Computed values

3C-SiC:Se (F-43m, [Se] = 1.5×10²¹ cm⁻³, 3.12% of C sites) (non-SOC calculation, ordered array of neutral impurities, host at its undoped r2SCAN lattice constants) was studied in HSE06 on r2SCAN geometries (remark: this method missed its lab check), where its optical effective mass for the same electron doping modeled by a rigid Fermi-level shift in the undoped host equals 0.402 m0 and its unscreened plasma energy of the undoped host in the rigid-band approximation at the same electron concentration equals 3.22 eV.
An interstitial C atom in monoclinic ZrO<sub>2</sub> (P2<sub>1</sub>/c) (overall spin moment 1 μB when the defect charge is -3, 0 μB when it is -4, metastable arrangement when it is -4) was studied in HISS (remark: one charge is never the lowest (negative U); the same atoms are lower as another defect; this method missed its lab check), where its (−3/−4) level relative to the valence band maximum equals 5.00 eV and its (−3/−4) level's depth below the conduction band minimum equals 1.13 eV.